Simulation summary

Calculations on an O atom (bonded to 1 In, 1 Ga and 1 Zn; 2.79 Å from the defect) at an O vacancy holding one H (charge -1; as H on metal; the missing O was bonded to 1 In and 2 Ga; nearest metals Ga at 1.6 Å, In at 2.3 Å, Ga at 2.6 Å, Zn at 3.5 Å and Ga at 3.5 Å) in InGaZnO4 (amorphous, low density, 5.53 g/cm³) with HSE06 on r2SCAN geometries (remark: such values missed their lab check; a learned potential made the glass; metals trap two of the electrons, and in HSE06 such forms are almost never as stable as charge +1; includes a lasting rearrangement of the glass) yield a nuclear quadrupole coupling constant C_Q of ¹⁷O of 4.85 MHz.